DFT results

HSE06 on r2SCAN geometries gives an O atom (bonded to 3 In and 1 Ga; 2.51 Å from the defect) at interstitial H (charge -1; as a hydroxyl; nearest metals In at 2.4 Å, In at 2.5 Å, In at 2.5 Å, In at 2.6 Å and Ga at 3.0 Å) in a-InGaO (In:Ga = 2:1) (remark: such values missed their lab check; a learned potential made the glass; metals trap two of the electrons, and in HSE06 such forms are almost never as stable as charge +1; includes a lasting rearrangement of the glass) an electric quadrupole coupling constant C_Q of the O-17 nucleus of -2.78 MHz. LAK on r2SCAN geometries predicts that an O atom (bonded to 3 In; 3.30 Å from the defect) at an O vacancy (charge 0; the missing O was bonded to 4 In; nearest metals In at 1.9 Å, In at 2.0 Å, In at 2.4 Å, In at 2.5 Å and In at 3.6 Å) in amorphous In2O3 (remark: such values missed their lab check; a learned potential made the glass; it may ionize in a larger cell) has an electric quadrupole coupling constant C_Q of the O-17 nucleus of 5.37 MHz. DFT (r2SCAN) predicts that an O atom (bonded to 1 Ga and 2 Zn; 3.25 Å from the defect) at interstitial H (charge -1; as H on metal; nearest metals Ga at 1.6 Å, Zn at 2.1 Å, Zn at 2.8 Å, Ga at 2.9 Å and Zn at 3.5 Å) in amorphous Ga-Zn oxide (Ga:Zn = 2:1) (remark: such values missed their lab check; a learned potential made the glass; usually not the lowest form at this charge; includes a lasting rearrangement of the glass) has an electric quadrupole coupling constant C_Q of the O-17 nucleus of 5.72 MHz and a quadrupole asymmetry parameter η of 0.08. r2SCAN with semicore states gives an O atom (bonded to 3 Ga at 1.82 to 1.95 Å) in a-InGaO (In:Ga = 1:2) (defect-free, quenched sample 7) (remark: such values missed their lab check; a learned potential made the glass) an electric quadrupole coupling constant C_Q of the O-17 nucleus of 5.45 MHz. LAK on r2SCAN geometries gives an O atom (bonded to 2 Ga and 1 Zn; 2.78 Å from the defect) at an O vacancy (charge +2; the missing O was bonded to 3 Ga; nearest metals Ga at 2.4 Å, Ga at 2.7 Å, Ga at 2.9 Å, Ga at 3.3 Å and Ga at 3.5 Å) in a-InGaZnO (In:Ga:Zn = 1:4:1) (remark: such values missed their lab check; a learned potential made the glass; the sign means little, as η is near 1) an electric quadrupole coupling constant C_Q of the O-17 nucleus of 3.85 MHz. LAK on r2SCAN geometries predicts that an O atom (bonded to 1 In and 2 Zn at 1.98 to 2.07 Å) in a-InZnO (In:Zn = 1:2) (defect-free, quenched sample 4) (remark: such values missed their lab check; a learned potential made the glass) has an electric quadrupole coupling constant C_Q of the O-17 nucleus of 3.36 MHz. LAK on r2SCAN geometries gives an O atom (bonded to 2 Ga at 1.83 to 1.84 Å) in a-GaZnO (Ga:Zn = 5:1) (defect-free, quenched sample 3) (remark: such values missed their lab check; a learned potential made the glass) an electric quadrupole coupling constant C_Q of the O-17 nucleus of 4.09 MHz. HSE06 on r2SCAN geometries gives an O atom (bonded to 1 In and 2 Ga; 2.72 Å from the defect) at interstitial H (charge -1; as H on metal; nearest metals Ga at 1.5 Å, Ga at 2.2 Å, Ga at 2.6 Å, Ga at 3.2 Å and Ga at 3.3 Å) in a-InGaO (In:Ga = 1:5) (remark: such values missed their lab check; a learned potential made the glass; usually not the lowest form at this charge) an electric quadrupole coupling constant C_Q of the O-17 nucleus of 6.43 MHz. LAK on r2SCAN geometries predicts that an O atom (bonded to 2 In and 1 Ga at 1.88 to 2.25 Å) in a-InGaZnO (In:Ga:Zn = 10:1:1) (defect-free, quenched sample 6) (remark: such values missed their lab check; a learned potential made the glass) has an electric quadrupole coupling constant C_Q of the O-17 nucleus of 4.27 MHz. DFT (r2SCAN) predicts that an O atom (bonded to 2 In and 1 Ga; 3.30 Å from the defect) (the higher in coupling of 2 such) at an O vacancy (charge 0; the missing O was bonded to 2 In and 1 Ga; nearest metals In at 1.5 Å, Ga at 1.7 Å, Zn at 2.5 Å, In at 2.7 Å and Ga at 3.0 Å) in low-density non-crystalline InGaZnO4 (mass density 4.75 g/cm³) (remark: such values missed their lab check; a learned potential made the glass; includes a lasting rearrangement of the glass) has an electric quadrupole coupling constant C_Q of the O-17 nucleus of 4.94 MHz and a quadrupole asymmetry parameter η of 0.46. LAK on r2SCAN geometries gives an O atom (bonded to 4 In at 2.13 to 2.32 Å) in a-InGaZnO (In:Ga:Zn = 3:2:1) (defect-free, quenched sample 8) (remark: such values missed their lab check; a learned potential made the glass) an electric quadrupole coupling constant C_Q of the O-17 nucleus of 2.31 MHz. HSE06 on r2SCAN geometries predicts that an O atom (bonded to 3 In and 1 Zn; 3.18 Å from the defect) at an O vacancy holding one H (charge -1; as H on metal; the missing O was bonded to 2 In and 1 Ga; nearest metals Ga at 2.0 Å, In at 2.4 Å, In at 2.4 Å, Zn at 3.1 Å and Ga at 3.1 Å) in a-InGaZnO (In:Ga:Zn = 2:1:3) (remark: such values missed their lab check; a learned potential made the glass; it may ionize in a larger cell; metals trap two of the electrons, and in HSE06 such forms are almost never as stable as charge +1; includes a lasting rearrangement of the glass) has an electric quadrupole coupling constant C_Q of the O-17 nucleus of -2.00 MHz. LAK on r2SCAN geometries predicts that an O atom (bonded to 4 Zn; 3.88 Å from the defect) at an O vacancy holding one H (charge -1; as H on metal; the missing O was bonded to 1 Ga and 2 Zn; nearest metals Ga at 1.8 Å, Zn at 1.9 Å, Zn at 2.5 Å, Ga at 2.9 Å and Zn at 3.4 Å) in amorphous In-Ga-Zn oxide (In:Ga:Zn = 1:3:6) (remark: such values missed their lab check; a learned potential made the glass; it may ionize in a larger cell; metals trap two of the electrons, and in HSE06 such forms are almost never as stable as charge +1) has an electric quadrupole coupling constant C_Q of the O-17 nucleus of 2.40 MHz. r2SCAN with semicore states gives an O atom (bonded to 2 In and 2 Zn at 2.06 to 2.20 Å) in a-InGaZnO (In:Ga:Zn = 2:1:2) (defect-free, quenched sample 5) (remark: such values missed their lab check; a learned potential made the glass) an electric quadrupole coupling constant C_Q of the O-17 nucleus of 3.16 MHz. DFT (r2SCAN) predicts that an O atom (bonded to 3 In; 3.78 Å from the defect) at interstitial H (charge -1; as H on metal; nearest metals In at 1.8 Å, In at 2.3 Å, In at 2.7 Å, In at 3.0 Å and Ga at 3.2 Å) in a-InGaZnO (In:Ga:Zn = 3:1:1) (remark: such values missed their lab check; a learned potential made the glass; usually not the lowest form at this charge) has an electric quadrupole coupling constant C_Q of the O-17 nucleus of 5.61 MHz and a quadrupole asymmetry parameter η of 0.34. HSE06 on r2SCAN geometries gives an O atom (bonded to 3 Ga; 2.82 Å from the defect) at interstitial H (charge -1; as H on metal; nearest metals Ga at 1.6 Å, Ga at 2.0 Å, Ga at 3.1 Å, Ga at 3.6 Å and Ga at 3.6 Å) in amorphous Ga2O3 (a-Ga2O3) (remark: such values missed their lab check; a learned potential made the glass; usually not the lowest form at this charge) an electric quadrupole coupling constant C_Q of the O-17 nucleus of 5.01 MHz. HSE06 on r2SCAN geometries predicts that an O atom (bonded to 2 In and 1 Ga; 2.62 Å from the defect) at interstitial H (charge +1; as a hydroxyl; nearest metals Ga at 2.5 Å, In at 2.5 Å, Ga at 2.7 Å, In at 2.7 Å and Ga at 3.0 Å) in a-InGaO (In:Ga = 3:1) (remark: such values missed their lab check; a learned potential made the glass; includes a lasting rearrangement of the glass) has an electric quadrupole coupling constant C_Q of the O-17 nucleus of 4.35 MHz. HSE06 on r2SCAN geometries gives an O atom (bonded to 2 In and 2 Zn; 3.35 Å from the defect) at an O vacancy (charge 0; the missing O was bonded to 4 In; nearest metals In at 2.0 Å, In at 2.0 Å, In at 2.5 Å, In at 2.6 Å and In at 3.3 Å) in amorphous In-Zn oxide (In:Zn = 2:1) (remark: such values missed their lab check; a learned potential made the glass; it may ionize in a larger cell; includes a lasting rearrangement of the glass) an electric quadrupole coupling constant C_Q of the O-17 nucleus of 2.44 MHz. LAK on r2SCAN geometries gives an O atom (bonded to 2 In and 2 Zn at 1.90 to 2.23 Å) in a-InGaZnO (In:Ga:Zn = 2:3:1) (defect-free, quenched sample 3) (remark: such values missed their lab check; a learned potential made the glass) an electric quadrupole coupling constant C_Q of the O-17 nucleus of 1.37 MHz. LAK on r2SCAN geometries gives an O atom (bonded to 1 In and 3 Zn; 3.22 Å from the defect) at an O vacancy (charge 0; the missing O was bonded to 1 In and 3 Zn; nearest metals Zn at 1.7 Å, Zn at 1.7 Å, Zn at 1.7 Å, In at 2.5 Å and In at 3.4 Å) in a-InZnO (In:Zn = 1:5) (remark: such values missed their lab check; a learned potential made the glass) an electric quadrupole coupling constant C_Q of the O-17 nucleus of 3.91 MHz. LAK on r2SCAN geometries predicts that an O atom (bonded to 2 In and 2 Zn at 1.99 to 2.30 Å) in a-InZnO (In:Zn = 5:1) (defect-free, quenched sample 7) (remark: such values missed their lab check; a learned potential made the glass) has an electric quadrupole coupling constant C_Q of the O-17 nucleus of 3.61 MHz. DFT (r2SCAN) predicts that an O atom (bonded to 2 Ga and 1 Zn; 3.89 Å from the defect) at interstitial H (charge -1; as H on metal; nearest metals Ga at 1.6 Å, Zn at 2.3 Å, Zn at 2.4 Å, Ga at 2.7 Å and Zn at 3.1 Å) in a-InGaZnO (In:Ga:Zn = 1:3:2) (remark: such values missed their lab check; a learned potential made the glass; usually not the lowest form at this charge) has an electric quadrupole coupling constant C_Q of the O-17 nucleus of 4.61 MHz and a quadrupole asymmetry parameter η of 0.42. DFT (r2SCAN) gives an O atom (bonded to 2 Ga and 1 Zn; 3.16 Å from the defect) at an O vacancy with one H 2.2 Å away (charge -1; as H on metal; the missing O was bonded to 1 Ga and 3 Zn; the metals nearest to the vacant site are Zn at 1.5 Å, Zn at 1.9 Å, Zn at 2.1 Å, Ga at 2.3 Å and Ga at 3.4 Å) in a-GaZnO (Ga:Zn = 1:1) (remark: such values missed their lab check; a learned potential made the glass; the structure isn't a minimum in HSE06; metals trap two of the electrons) an electric quadrupole coupling constant C_Q of the O-17 nucleus of -5.32 MHz and a quadrupole asymmetry parameter η of 0.77. LAK on r2SCAN geometries gives an O atom (bonded to 2 In and 2 Zn; 2.68 Å from the defect) at interstitial H (charge -1; as H on metal; nearest metals In at 1.9 Å, In at 2.0 Å, In at 2.6 Å, In at 3.2 Å and In at 3.5 Å) in a-InZnO (In:Zn = 1:1) (remark: such values missed their lab check; a learned potential made the glass; usually not the lowest form at this charge) an electric quadrupole coupling constant C_Q of the O-17 nucleus of 2.46 MHz.